Calculated properties

monoclinic ZrO2 [P21/c], Pt on Zr's site, net spin 1 μB at charge -1 and 0 μB at charge -2, in a metastable form at charge -2 by HSE06 + one-dimensional multiphonon theory (remark: one charge is never the lowest (negative U); depends on where the coupling is taken; such values missed their lab check badly, and real capture can be far faster) -> σ_n(T = 300 K) for direct multiphonon capture of an electron at a defect of charge -1 1.5e-17 cm², σ_n(T = 150 K) for direct multiphonon capture of an electron at a defect of charge -1 3.5e-18 cm², σ_n(T = 450 K) for direct multiphonon capture of an electron at a defect of charge -1 2.8e-17 cm², nonradiative electron capture coefficient at room temperature, direct multiphonon emission, for a center initially in charge state -1 9.8e-11 cm³/s, local Arrhenius activation energy of the electron-capture cross-section σ_n at about 300 K, trap charge -1 before capture 0.05 eV
a-In-Ga-O (cation ratio In:Ga = 1:5), O atom (bonded to 1 In and 2 Ga; 3.44 Å from the defect) at interstitial H (charge -1; as H on metal; nearest metals Ga at 1.6 Å, Ga at 1.7 Å, Ga at 2.7 Å, Ga at 3.1 Å and Ga at 3.1 Å) by r²SCAN (remark: not checked against measurements; a learned potential made the glass; usually not the lowest form at this charge; without the cell's charged background, about 0.2 eV higher per unit of positive charge; with the core hole its sign may differ) -> O 1s BE shift (initial state only) vs. mean O BE of the defect-free film 0.12 eV, initial-state chemical shift of the O 1s XPS binding energy from the same atom's defect-free value 0.00 eV